DFT results

[r2SCAN meta-GGA] niobium rhenium nitride (Nb8ReN9) (R3m, no. 160), large pair separation (remark: doubtful: the cell, or its vacuum, may be too small for this result): E(pair) − E(isolated defects) = 0.765 eV
[r²SCAN+rVV10] strontium thallium oxide (SrTl2O2) (R-3m, no. 166), Hg substitutional on Tl, 1 out of 14: total spin magnetic moment of the cell = 1 Bohr magnetons, maximum atom-resolved spin moment = 0.183 Bohr magnetons
[DFT-LDA] HN2P (P212121, no. 19), (100) slab, slab thickness = 7.0 Å (remark: doubtful: it includes the strain energy of another functional's geometry): surface energy per unit area = 2.18 J/m²
[DFT (PBEsol)] GdTaO4 (P2/c), Lu substituting for Gd, 1 in 4: substitution energy = 0.12 eV
[HSE06 hybrid DFT] RbBaHgBi (F-43m), (110) surface, 8.9 Å film: conduction band minimum below the vacuum level = 2.41 eV
[DFT-LDA] CaBi2ZrO6 (R3), neutral Bi vacancy (site 1 of 2), 30-atom cell, from the pure elements (remark: doubtful: it includes the strain energy of another functional's geometry): defect formation enthalpy ΔHf = 5.40 eV
[HSE06+D3] tin platinum oxide (SnPtO4) (C2/m, no. 12) (remark: doubtful): orientationally averaged effective hole mass (harmonic average) = 2.657 m₀
[DFT (PBEsol)] In2Sn intermetallic (C2/m, no. 12), (001) slab, slab thickness = 19.5 Å: surface energy per unit area = 0.47 J/m²
[HSE06 hybrid DFT] Ta3Mo intermetallic (I4/mmm, no. 139), (100) slab, slab thickness = 9.2 Å: workfunction = 4.81 eV
[HSE06 hybrid DFT] L12 FePt3 (Pm-3m, no. 221), Sc substitutional on Fe, 1 out of 8 (remark: not the ground state): average DOS within approximately ±0.4 eV of the Fermi level = 0.351 states/eV per atom, DOS spin polarization near EF = -22.99 %, total spin magnetic moment of the cell = 38 Bohr magnetons, maximum atom-resolved spin moment = 3.872 Bohr magnetons
[r2SCAN meta-GGA] Cr4Rh4Ni5 (I4/m): unit cell dimension a = 9.210 angstrom, lattice constant c = 3.623 angstrom, theoretical density = 9.868 g/cm³, average distance from each atom to its closest neighbor = 2.417 angstrom, minimum distance between any two atoms = 2.396 angstrom
[r2SCAN meta-GGA] MoPt5Cu4 intermetallic (P4/mmm, no. 123), Pd substitutional on Pt (site 2 of 3), with 20% palladium: average DOS within approximately ±0.4 eV of the Fermi level = 0.813 states/eV per atom
[r2SCAN meta-GGA] Mg4ZnIn5 intermetallic (P-1, no. 2), neutral In vacancy (next to 4 In, 7 Mg and 1 Zn), 30-atom cell, chemical potentials of the pure elements: defect formation enthalpy ΔHf = 0.68 eV
[r²SCAN+D3(BJ)] Mo5S7SeTe2 (Cm, no. 8), 2D sheet, number of layers: 2 (remark: doubtful): VBM depth below vacuum = 5.43 eV
[HSE06 hybrid DFT] Al5P4Sb (Cm): minimum distance between any two atoms = 2.364 angstrom
[r²SCAN+D3(BJ)+SOC] Se3Te3TiZr2 (Cm, no. 8): average DOS within approximately ±0.2 eV of the Fermi level = 0.205 states/eV per atom